Calculations on a 3-atom Fe nanocluster on the CH$_{3}$-capped Si(111) surface, one CH$_{3}$ per top Si atom (lowest-energy structure found, unreacted with the surface) with r²SCAN+rVV10 (remark: this method missed its lab check; an atom lies within the surface; the lowest form lies wholly beneath the top layer; the flat form isn't level) yield an energy per atom relative to the bulk metal of 1.52 eV and a binding energy per atom against free atoms (positive if bound) of 3.36 eV.